Simulation summary

SiGeO$_4$ (space group #186)
functional: DFT-PBEsol
calculated band gap: 4.27 eV